DFT results

HISS gives the point defect V_Hf in hafnium dioxide (Pca21, no. 29) (net spin 1 μB at charge -3 and 0 μB at charge -4, in a metastable form at charge -4) (remark: one charge is never the lowest (negative U); such values missed their lab check) a vertical emission energy if radiative (electron capture at charge -3) of 2.66 eV, a vertical photoionization energy (electron release from charge -4) of 6.13 eV, a vertical emission energy if radiative (hole capture at charge -4) of 0.84 eV and a vertical photoionization energy (hole release from charge -3) of 4.31 eV.